Computed values

PBE gives a C11b Si2W(001) slab (15.7 Å thick) a density of states within about 0.2 eV of the Fermi energy of 0.382 states/eV per atom.